Calculated properties

* Ti diffusion along the coincidence interface of Ir(111) with Si-terminated 3C-SiC(111), matched at 4:3 surface cells, rotated by 30°, SiC strained by 1.9% and 1.9%: RPBE (remark: the same calculation in r2SCAN missed its lab check; an idealized interface) migration barrier of the pair of substitutional Ti and a vacancy on Ir sites (along [-101]) 2.81 eV, migration barrier of the pair of substitutional Ti and a vacancy on Ir sites (along [1-21]) 2.81 eV